Formula; Space group; Method; Remark; Highest-frequency Γ mode without LO–TO splitting [1/cm]
W₃Ta₅N₆; C2/m; DFT-PBEsol; without LO-TO splitting; 698